Simulation summary

oxygen interstitial close to the amorphous La₂O₃/amorphous SiO₂ interface, interface 1, depth 3.3 Å into a-La₂O₃, CN(La) = 3 and CN(O) = 1 for charge 0, CN(La) = 4 for charge -2; r²SCAN (remark: one site in one model; a metastable level in HSE06; the defect moves or rebonds away from this site; not converged with the cell's size; the same calculation in HSE06 missed its lab check); (-1/-2) charge transition level above the a-La₂O₃ VBM 0.53 eV
monoclinic zirconia, Cl_O-Sc_Zr associate, charge 0, on the O site with 3 Zr at 2.05 to 2.16 Å, atom: O with 3 Zr at 2.15 to 2.26 Å and 1 Sc at 2.20 Å, 2.2 Å from the defect; HSE06 ΔSCF on r2SCAN geometries (remark: such values missed their lab check); O 1s core-level shift relative to the same site in the perfect crystal -0.33 eV; O 1s core-level binding energy shift relative to the average over O sites in the perfect crystal -0.08 eV